Calculations on Fe2O(PO4) [C2/c] (at 600 K) with r2SCAN+U yield a phonon frequency below which 50% of the heat is carried of 88 cm-1 and a phonon frequency below which 90% of the heat is carried of 264 cm-1. With r²SCAN, we obtain for BaSm2Ti3O10 [Cmcm, #63] (remark: has imaginary modes; without LO-TO splitting) an ω_max(Γ) of 875 cm-1. With r²SCAN, we obtain for wurtzite AlAs [P63mc] a largest thickness-shear coupling k² of 0.0 %, a largest effective transverse piezoelectric coefficient of a clamped film of 0.01 C/m² and a max. energy harvesting FoM of 0 GPa. With r2SCAN+U, we obtain for La3VO5(OH)3 [P21/m, #11] a mass-specific isochoric heat capacity at 298 K of 0.455 J/(g K).